Computed values

Q: What does r²SCAN+rVV10 give for 3R-niobium disulphide?
A: The density is 4.40 g/cm³ and the energy above competing phases is -3 meV/atom.
When it is measured, the density is 4.4 g/cm³ (rhombohedral, 298 K).

Q: What does r2SCAN give for BaCdSb (C2/m, no. 12)?
A: The density is 6.25 g/cm³, the energy above competing phases is 26 meV/atom and the cohesive energy is 2.77 eV/atom.

Q: What does PBE give for Na2Mn2S3 (P21/m, no. 11)?
A: The density is 2.62 g/cm³, the energy above competing phases is 15 meV/atom and the cohesive energy is 3.61 eV/atom.

Q: What does r2SCAN give for LaYNiMnO6 (P-1, no. 2)?
A: The density is 6.46 g/cm³, the energy above competing phases is 21 meV/atom and the cohesive energy is 6.13 eV/atom.

Task: estimate the r²SCAN+rVV10 result for CaMnBi2 (P4/nmm, no. 129).
Answer: density 7.71 g/cm³, energy above competing phases -24 meV/atom, cohesive energy 3.21 eV/atom and states at Fermi level 0.23 per eV per atom

Q: What does r²SCAN+rVV10 give for NaTl2LaF6 (C2/c, no. 15)?
A: The density is 6.44 g/cm³ and the cohesive energy is 4.62 eV/atom.

Task: estimate the r2SCAN result for cuprous sulfide (P4212, no. 90).
Answer: density 5.13 g/cm³, cohesive energy 3.77 eV/atom and states at Fermi level 0.023 per eV per atom
In experiments on Cu2S (phase not stated), the cohesive energy is 3.55 eV per atom (heats of formation). In experiments on Cu2S (α, orthorhombic), the density is 5.8 g/cm³.

Q: What does r2SCAN give for KCuWS4 (I-4, no. 82)?
A: The density is 3.89 g/cm³, the energy above competing phases is -3 meV/atom and the cohesive energy is 4.36 eV/atom.

Q: What does r²SCAN+U give for MnRhF6 (P-1, no. 2)?
A: The density is 4.71 g/cm³.

Task: estimate the r²SCAN+U result for NaCaCo2F7 (Imma, no. 74).
Answer: density 3.75 g/cm³

Task: estimate the r2SCAN result for ThMnNiGe2 (I-4m2, no. 119).
Answer: density 9.18 g/cm³, cohesive energy 4.94 eV/atom and states at Fermi level 0.441 per eV per atom

Q: What does r²SCAN+U give for Ra2MnCl6 (R-3, no. 148)?
A: The density is 4.75 g/cm³ and the energy above competing phases is 24 meV/atom.

Task: estimate the r2SCAN result for ecandrewsite (zinc metatitanate).
Answer: density 5.20 g/cm³, energy above competing phases 9 meV/atom and cohesive energy 5.59 eV/atom
As measured, it has a density of 5.16 g/cm³.

Q: What does r2SCAN give for BaMg(SO4)2 (P-3m1, no. 164)?
A: The density is 3.47 g/cm³, the energy above competing phases is 5 meV/atom and the cohesive energy is 4.95 eV/atom.

Q: What does r²SCAN+rVV10 give for BeNi3S4 (P-4m2, no. 115)?
A: The density is 4.28 g/cm³, the cohesive energy is 4.46 eV/atom and the states at Fermi level is 0.298 per eV per atom.

Task: estimate the r2SCAN result for LiRh2Ge2 (P4/mbm, no. 127).
Answer: density 8.16 g/cm³, energy above competing phases 57 meV/atom, cohesive energy 4.57 eV/atom and states at Fermi level 0.25 per eV per atom

Q: What does PBE give for NbNi4Sb (F-43m, no. 216)?
A: The density is 9.27 g/cm³, the energy above competing phases is 191 meV/atom, the cohesive energy is 4.89 eV/atom and the states at Fermi level is 1.08 per eV per atom.

Task: estimate the r2SCAN result for Li2Mn2GaTe5 (P1, no. 1).
Answer: density 4.53 g/cm³, energy above competing phases 64 meV/atom, cohesive energy 3.03 eV/atom and states at Fermi level 0.33 per eV per atom

Task: estimate the r²SCAN+rVV10 result for SrBiO2Cl (Cmcm, no. 63).
Answer: density 6.19 g/cm³, energy above competing phases -56 meV/atom and cohesive energy 4.60 eV/atom

Q: What does r²SCAN+rVV10 give for dibarium titanate (I4/mmm, no. 139)?
A: The density is 6.06 g/cm³, the energy above competing phases is -10 meV/atom and the cohesive energy is 6.31 eV/atom.
As measured, Ba2TiO4 (P21/c) has a density of 5.3 g/cm³ (pycnometric).

Q: What does r2SCAN give for antiperovskite YPd3B?
A: The density is 8.81 g/cm³, the cohesive energy is 5.15 eV/atom and the states at Fermi level is 0.47 per eV per atom.

Q: What does PBE give for auricupride (Cu3Au)?
A: The density is 11.92 g/cm³, the energy above competing phases is -15 meV/atom, the cohesive energy is 3.45 eV/atom and the states at Fermi level is 0.28 per eV per atom.

Q: What does LAK give for LiMgP (P4/nmm, no. 129)?
A: The density is 1.85 g/cm³.

Task: estimate the r2SCAN result for CaF2 (Fm-3m).
Answer: density 3.22 g/cm³, energy above competing phases -1389 meV/atom and cohesive energy 5.53 eV/atom
In the lab, it shows a density of 3.19 g/cm³ (298 K, Eu-activated) and a cohesive energy of 370.6 kcal/mol (experimental atomization energy per formula unit).